With r²SCAN, we obtain for Ga segregated at the Σ3 (112)[1$\bar{1}$0] symmetric tilt grain boundary in fcc Cu (area per solute atom of 0.63 nm²) (remark: this method missed its lab check) an E$_{seg}$ at the most favorable segregation site, relative to a substitutional site in bulk Cu (negative if bound) of -0.06 eV.